Simulation summary

HSE06 with spin-orbit coupling predicts that BeAs2 (I4122, #98) has an Eg,dir − Eg (HSE06+SOC) of 0.03 eV and a HSE06 band gap reduction due to spin-orbit coupling of 0.01 eV.
DFT (r2SCAN) predicts that Y4Pt3 (P4/mmm) has a density of 9.41 g/cm^3, a formation energy with respect to competing phases of 99 meV atom⁻¹, a cohesive energy Ec of 5.89 eV atom⁻¹ and a N(EF) of 0.87 per eV per atom.
DFT (r2SCAN) predicts that ReK5O6 (C2/m, #12) has an ε∞ of 3.18, a frequency of the lowest-lying optical mode of 16 1/cm, a highest Γ-point phonon frequency including LO–TO splitting of 757 1/cm and a frequency ω for in-phase motion of potassium and its periodic copies of 156 1/cm.
hybrid DFT (HSE06) predicts that AcTlSe2 (R-3m, #166) has a theoretical min. direct gap of 2.46 eV.